* Ir(cod)(Cp)* + O* → Ir(cyclo-CCH2CH2CHCHCH2CH2CH)(Cp)* + OH* step on Ir(211), cod: 1,5-cyclooctadiene: rev-vdW-DF2 (remark: this method missed its lab check; an adsorbate's ring lies on the surface, and has nearly left its metal; the barrier may be far too high, as the path may not begin at the reactant's lowest pose) Ea relative to separately adsorbed reactants 2.38 eV
* reaction H2* + Cl* → HCl* + H* on Al-terminated NiAl(100): rev-vdW-DF2 (remark: this method missed its lab check; only an estimate, as no saddle converged; a reactant or product has no intact minimum) Ea relative to separately adsorbed reactants 1.53 eV
* reaction Rh(CH2CHCHCH2)(Cp)* + O* → Rh(CH2CHCHCH2)* + cyclo[CH(O)CHCHCHCH]* on Rh(111) precovered with 10.2 O per nm², periodic surface cell of 1.57 square nanometres: optB88-vdW//rev-vdW-DF2 (remark: the same calculation in rev-vdW-DF2 missed its lab check on clean surfaces' barriers; an adsorbate's ring lies on the surface, and has nearly left its metal; the barrier may be too high, as the path starts above the reactants' lowest state; the barrier may be too low, as DFT didn't follow the whole path; DFT didn't follow the whole path) Ea relative to separately adsorbed reactants 1.82 eV
* reaction Ru(cymene)(chd)* + O* → Ru(cyclo[C(C(CH3)2)CHCHC(CH3)CHCH])(chd)* + OH* on Ru(0001) precovered with 5.0 O per nm², 1.59 nm² cell, chd: 1,3-cyclohexadiene, cymene: p-cymene: optB88-vdW//rev-vdW-DF2 (remark: the same calculation in rev-vdW-DF2 missed its lab check on clean surfaces' barriers) Ea relative to separately adsorbed reactants 1.88 eV